Simulation summary

[GGA-PBEsol] FeNaNb₂O₆ (space group P4/mmm): N(E) within ~0.2 eV of E_F = 0.604 states/eV per atom, spin polarization around the Fermi energy = -72.58 %, maximum site-projected spin moment = 3.170 μ_B
[GGA-PBEsol] rhombohedral Sb (space group R-3m), +2% biaxial strain in the (0001) plane (remark: doubtful): N(E) within ~0.2 eV of E_F = 0.097 states/eV per atom
[PW91] CdCu₃S₄ (space group Amm2): N(E) within ~0.2 eV of E_F = 0.864 states/eV per atom
[GGA-PBE] ZrTiTe4 (space group P-3m1): N(E) within ~0.2 eV of E_F = 0.403 states/eV per atom
[LDA] PtRu₅ (space group P6̄m2): N(E) within ~0.2 eV of E_F = 0.906 states/eV per atom
[GGA-PBEsol] Cu₄ScY₃ (space group Im3̄m), -3% biaxial strain in the (001) plane: N(E) within ~0.2 eV of E_F = 0.636 states/eV per atom
[LDA] titanium arsenide (space group P6₃/mmc), +2% biaxial strain in the (0001) plane: N(E) within ~0.2 eV of E_F = 0.510 states/eV per atom
[r²SCAN] CaF2-type cobalt disilicide: N(E) within ~0.2 eV of E_F = 0.323 states/eV per atom, mean magnitude of the group velocity on the Fermi surface = 7.948 10⁵ m/s
[LDA+SOC] ordered Ga₀.₅Al₀.₅ (space group R3̄m): N(E) within ~0.2 eV of E_F = 0.410 states/eV per atom, mean magnitude of the group velocity on the Fermi surface = 13.72 10⁵ m/s
[GGA-PBEsol] AgGaSeTe (space group P4mm): N(E) within ~0.2 eV of E_F = 0.543 states/eV per atom, mean magnitude of the group velocity on the Fermi surface = 5.569 10⁵ m/s
[GGA-PBE] NbO₆RuSr₂ (space group P4/mmm): N(E) within ~0.2 eV of E_F = 0.246 states/eV per atom, maximum site-projected spin moment = 0.880 μ_B
[r²SCAN] SrZnOsO4 (space group I4mm): N(E) within ~0.2 eV of E_F = 0.395 states/eV per atom
[GGA-PBE] GeMn₃ (space group P6₃/mmc) (remark: doubtful): N(E) within ~0.2 eV of E_F = 0.920 states/eV per atom, spin polarization around the Fermi energy = 24.98 %
[r²SCAN] IrTe2 (space group C2/m), +2% biaxial strain in the (001) plane, other dimensions held: N(E) within ~0.2 eV of E_F = 0.208 states/eV per atom, total energy per atom referenced to zero strain = 15.61 meV atom⁻¹, direction-averaged in-plane stress σ_ip (positive for tension) = 4.945 GPa
[GGA-PBE] CoH₃Sn (space group Cmcm), +1.5% uniaxial strain along [001]: N(E) within ~0.2 eV of E_F = 0.404 states/eV per atom
[LDA (VWN)] dhcp palladium (space group P6₃/mmc): N(E) within ~0.2 eV of E_F = 2.309 states/eV per atom